Computed values

CaMg2VO4 (R-3m) by r²SCAN+U → spin-spiral energy gain over the lowest collinear state 8.2 meV per magnetic atom, magnitude of the spin-spiral wave vector q 388 ° per nm, real-space periodicity of the spiral magnetic order 9 angstrom, canting angle from collinear alignment of the spin spiral's closest spins that rotate relative to each other 60 degrees
GaMoO<sub>4</sub> (I4<sub>1</sub>md) by r²SCAN+U → spin-spiral energy gain over the lowest collinear state 0.0 meV per magnetic atom, proportion of the spin-twist energy penalty cancelled by competing interactions 60 %, canting angle from collinear alignment of the spin spiral's closest spins that rotate relative to each other 0.00 degrees, magnitude of the spin-spiral wave vector q 0 ° per nm
FeIn<sub>2</sub>Te<sub>4</sub> (Cm) by DFT-r2SCAN → spin-spiral energy gain over the lowest collinear state 6.5 meV per magnetic atom, magnitude of the spin-spiral wave vector q 252 ° per nm, real-space periodicity of the spiral magnetic order 14 angstrom, canting angle from collinear alignment of the spin spiral's closest spins that rotate relative to each other 46 degrees
CoFe<sub>3</sub>In<sub>4</sub>O<sub>12</sub> (P6<sub>3</sub>/mmc) by r²SCAN+U → spin-spiral energy gain over the lowest collinear state 10.9 meV per magnetic atom, magnitude of the spin-spiral wave vector q 359 ° per nm, real-space periodicity of the spiral magnetic order 10 angstrom, canting angle from collinear alignment of the spin spiral's closest spins that rotate relative to each other 61 degrees